First-principles data

Crystal & Symmetry & System & Functional & Remark & Result \\
\hline
monoclinic HfO$_{2}$ & - & $\mathrm{W_{i}}$, minimum-energy geometry along the jump path & HSE & a rival form or path lies close; not checked against measurements & lowest eigenvalue of the elastic dipole tensor in charge state +2, with the Fermi level at the VBM (positive for lattice expansion) 8.8 eV; P$_{2}$ (principal elastic dipole components ordered P$_{1}$ ≤ P$_{2}$ ≤ P$_{3}$, positive = expansive), q = +2, E$_{F}$ = E$_{VBM}$ 21.8 eV; highest principal component of the elastic dipole tensor, P$_{max}$ (charge state +2, Fermi level at the valence band maximum, positive for expansion of the host) 22.8 eV \\
Si & - & $\mathrm{As_{Si}}$–$\mathrm{Al_{Si}}$ pair, charge-state-specific ground-state geometry & HSE & - & minimum principal component of the elastic dipole tensor for q = 0 (positive = expansive) 3.9 eV; second-largest principal component of the elastic dipole tensor for charge state 0 (positive if the defect expands the lattice) 4.5 eV; largest principal value of the elastic dipole tensor in charge state 0 (positive for lattice expansion) 4.5 eV \\
3C-SiC & F-43m & $\mathrm{H_{i}}$–$\mathrm{H_{i}}$ pair, charge-state-specific ground-state geometry & r²SCAN & the pair may not be bound; not checked against measurements & lowest eigenvalue of the elastic dipole tensor in charge state +2, with the Fermi level at the VBM (positive for lattice expansion) -0.7 eV; P$_{2}$ (principal elastic dipole components ordered P$_{1}$ ≤ P$_{2}$ ≤ P$_{3}$, positive = expansive), q = +2, E$_{F}$ = E$_{VBM}$ 10.5 eV; highest principal component of the elastic dipole tensor, P$_{max}$ (charge state +2, Fermi level at the valence band maximum, positive for expansion of the host) 11.9 eV \\
α-Al$_{2}$O$_{3}$ & R-3c & $\mathrm{Co_{i}}$, charge-state-specific ground-state geometry & HSE & the supercell may bias an open shell's anisotropy; not checked against measurements & lowest eigenvalue of the elastic dipole tensor in charge state +1, with the Fermi level at the VBM (positive for lattice expansion) 10.9 eV; P$_{2}$ (principal elastic dipole components ordered P$_{1}$ ≤ P$_{2}$ ≤ P$_{3}$, positive = expansive), q = +1, E$_{F}$ = E$_{VBM}$ 10.9 eV; highest principal component of the elastic dipole tensor, P$_{max}$ (charge state +1, Fermi level at the valence band maximum, positive for expansion of the host) 26.4 eV \\
bixbyite In2O3 & Ia-3 & C on O's site, in its lowest form at each charge & r²SCAN & not checked against measurements & lowest eigenvalue of the elastic dipole tensor in charge state +2, with the Fermi level at the VBM (positive for lattice expansion) 10.8 eV; P$_{2}$ (principal elastic dipole components ordered P$_{1}$ ≤ P$_{2}$ ≤ P$_{3}$, positive = expansive), q = +2, E$_{F}$ = E$_{VBM}$ 18.3 eV; highest principal component of the elastic dipole tensor, P$_{max}$ (charge state +2, Fermi level at the valence band maximum, positive for expansion of the host) 20.3 eV \\
AlN & - & $\mathrm{Si_{Al}}$–$\mathrm{Mg_{Al}}$ pair, charge-state-specific ground-state geometry & HSE & not checked against measurements & lowest eigenvalue of the elastic dipole tensor in charge state +1, with the Fermi level at the VBM (positive for lattice expansion) 0.5 eV; P$_{2}$ (principal elastic dipole components ordered P$_{1}$ ≤ P$_{2}$ ≤ P$_{3}$, positive = expansive), q = +1, E$_{F}$ = E$_{VBM}$ 1.9 eV; highest principal component of the elastic dipole tensor, P$_{max}$ (charge state +1, Fermi level at the valence band maximum, positive for expansion of the host) 4.2 eV \\
β-Si3N4 & P63/m & interstitial Mn, in the lowest form on its migration path & r²SCAN & the supercell may bias an open shell's anisotropy; a doubtful electronic state; not checked against measurements & minimum principal component of the elastic dipole tensor for q = 0 (positive = expansive) 0.6 eV; second-largest principal component of the elastic dipole tensor for charge state 0 (positive if the defect expands the lattice) 0.9 eV; largest principal value of the elastic dipole tensor in charge state 0 (positive for lattice expansion) 12.2 eV \\
GaN & - & $\mathrm{Mg_{i}}$, minimum-energy geometry along the jump path & r²SCAN & a rival form or path lies close; not checked against measurements & lowest eigenvalue of the elastic dipole tensor in charge state +2, with the Fermi level at the VBM (positive for lattice expansion) 7.6 eV; P$_{2}$ (principal elastic dipole components ordered P$_{1}$ ≤ P$_{2}$ ≤ P$_{3}$, positive = expansive), q = +2, E$_{F}$ = E$_{VBM}$ 17.4 eV; highest principal component of the elastic dipole tensor, P$_{max}$ (charge state +2, Fermi level at the valence band maximum, positive for expansion of the host) 17.4 eV \\